La5P4S (space group C2/m), Se substituting for P (site 1 of 2), 1 in 12; PET-OMat-S (machine-learned potential); ΔE_sub -1.06 eV
Fe₄RhNi₃ (space group Pmma, no. 51), substitutional Ir impurity at the Rh site, substitution level 1/4; r²SCAN; a-axis lattice constant 8.382 Å; unit-cell parameter b 5.190 Å; c-axis length 4.351 Å; relative change in mean atomic volume 0.100 %
NiCu₂Sn₂Sb₂ (space group Cm, no. 8); SOGGA11; electronic density of states near the Fermi level (within about 0.4 eV) 0.409 states/eV per atom
VCu₂(001) surface (space group I4/mmm, no. 139), 11.3 Å thick film; PBEsol; work function 4.21 eV
Na₄In₃RhSe₈ (space group R-3m, no. 166); PET-OMat-S (machine-learned potential); volume 24.0 Å^3/atom
PdAu₂Zn₆(001) surface (space group C2/m, no. 12), 7.8 Å thick film; HSE06; computed band gap 0.00 eV
ordered Ge₁.₅Si₁.₅N₄ (space group P-6, no. 174), neutral F interstitial defect, 28-site supercell; LDA; computed largest gap near EF 3.276 eV; computed electronic gap between occupied and empty levels 0.000 eV
Mg3PtPd, (001) film, about 9 Å thick ({110} on the underlying tetragonal axes), with Zn for the outermost Mg; r²SCAN; computed band gap 0.00 eV
C15 TaCo2 (space group Fd-3m), Ru substituting for Ta, 1 in 8; mBEEF; electronic density of states near the Fermi level (within about 0.4 eV) 1.059 states/eV per atom; degree of spin polarisation around EF -8.15 %; cell spin magnetic moment 21.74 μB; largest local magnetic moment (spin contribution) 1.505 μB
In₂GaPAs₂ (space group Pm, no. 6); PBEsol; shear modulus (VRH average) 31.31 GPa; VRH-averaged elastic modulus E 80.35 GPa; frequency of the highest optical mode at Γ in the computed cell 328.0 cm-1; excess enthalpy over a mechanical mixture of Pm In₃PAs₂ and Pm Ga₃PAs₂ 18.95 meV/atom; Poisson's ratio (Voigt–Reuss–Hill average) 0.283; empirically estimated Vickers hardness 4.728 GPa
La2NiGeO6 (space group C2/m), Al substituting for Ge, 1 in 4; r²SCAN (remark: not the ground state); cell spin magnetic moment 7 μB; largest local magnetic moment (spin contribution) 1.603 μB
WMo2S3Te3 (space group Cm), sheet, 2 layers; rVV10 (remark: doubtful); work function 5.87 eV